Calculated properties

| Formula | Space group | Functional | Result |
|---|---|---|---|
| AgSnSeF | No. 129 | r2SCAN meta-GGA | electron eff. mass (ab plane) 0.48 m₀; m_e* along c 1.4 m₀ |
| Ag2ZnSiO4 | No. 7 | r2SCAN meta-GGA | electron effective mass at 2° from c* 0.31 m₀; effective mass of electrons at an angle of 2° to the crystallographic a axis 0.36 m₀; electron mass parallel to the b-axis 0.42 m₀ |
| BaMg2Sb2 | No. 139 | r2SCAN+rVV10 | electron eff. mass (ab plane) 0.32 m₀; m_e* along c 1.2 m₀ |
| KLiMnBr4 | No. 11 | r2SCAN+U+rVV10 | electron mass parallel to the b-axis 0.57 m₀; m_e* (21° from [10−1]) 0.59 m₀; m_e* (5° from [101]) 0.73 m₀ |
| Na3Ca2TcO6 | No. 12 | r2SCAN meta-GGA | effective electron mass at 15° to the c direction 12 m₀; effective electron mass m*_e (⊥ to that direction) 26 m₀ |
| CaAl6(SO4)4(OH)12 | R-3m | r2SCAN+rVV10 | electron eff. mass (ab plane) 0.51 m₀; m_e* along c 0.53 m₀ |
| CuZnMnSnSe4 | No. 82 | r2SCAN+rVV10 | electron eff. mass (ab plane) 0.94 m₀; m_e* along c 3.1 m₀ |
| Ba8Mn8O23 | No. 38 | r2SCAN+U | electron mass parallel to the b-axis 24 m₀ |
| BaZnBe2O4 | No. 190 | r2SCAN meta-GGA | electron eff. mass (ab plane) 0.48 m₀; m_e* along c 1.0 m₀ |
| Ca3Ce2ThAs6 | No. 12 | r2SCAN+rVV10 | electron effective mass at 9° from c* 46 m₀ |
| Mg2CdSe3 | No. 9 | r2SCAN+rVV10 | electron effective mass m* along a direction tilted 33° from the reciprocal axis a* 0.20 m₀; electron mass parallel to the b-axis 0.20 m₀; effective electron mass at 33° to the c direction 0.20 m₀ |
| BaCrF4 | No. 140 | r2SCAN+U | electron eff. mass (ab plane) 0.73 m₀; m_e* along c 0.74 m₀ |